At the r2SCAN ΔSCF level, an In atom (neighbours O at 2.04, 2.07, 2.11 and 2.11 Å; nearest metal Zn at 3.16 Å; 3.92 Å from the defect) at an O vacancy (charge +2; the missing O was bonded to 3 Ga; nearest metals Ga at 1.7 Å, Ga at 2.1 Å, Ga at 2.7 Å, Ga at 2.7 Å and In at 3.3 Å) in non-crystalline InGaZnO₄ formed by cooling at 3 kelvin per picosecond (remark: not checked against measurements; a learned potential made the glass; includes a lasting rearrangement of the glass; without the cell's charged background, about 0.2 eV higher per unit of positive charge) shows an In 3d chemical shift in binding energy, referenced to the average of all In sites in the defect-free film of 0.24 eV.
According to transition-state theory on r2SCAN+rVV10, the reaction C4H12NOSi* + H2 → C4H13NOSi + H* at a full inhibitor layer of bis(dimethylamino)dimethylsilane (bound by SiMe2(NMe2)2 + H* → SiC4H12N* + C2H7N; 1.8 per nm²) on amorphous Al2O3 with 7.2 OH per nm² (1.11 nm² cell, gas at 10 Pa) (remark: this method missed its lab check on layers' densities and losses; an unconfirmed saddle; one patch of a glass that a learned potential made; the slab has a lower form; with estimated vibrations) has an Arrhenius activation energy of the surface reaction starting from the adsorbed state at 250 °C of 1.93 eV, a log10 of the attempt frequency for reaction from the adsorbed state in s⁻¹ at 250 °C of 13.2, a log10(k/s⁻¹) from the adsorbed state at 250 °C of -5.4 and a log10 of the reactive sticking probability at 250 °C of -20.7.
According to G0W0 from r2SCAN + r2SCAN+rVV10 relaxation energies, Ti at an interstitial site in ordered In₀.₇₅Al₀.₂₅As (P4̄3m) (an ordered alloy) (remark: a lower state may be missing; spin-orbit coupling matters here, and is left out; less sure for a partly filled d or f shell; a charge may not be stable; an unsure finite-size correction; not converged with the cell's size; not checked against measurements) has a (3+/4+) thermodynamic transition level above the valence band edge of 0.22 eV.
According to PBE0-D3(BJ)//ωB97X-D3(BJ), the encounter complex in the gas-phase protolytic reaction of SiHCl₃ with HN(CH₃)₂ yielding SiCl₃N(CH₃)₂ and H₂ (singlet) (remark: not checked against measurements) has a ΔH(298 K) relative to separated reactants of -31.2 kJ/mol.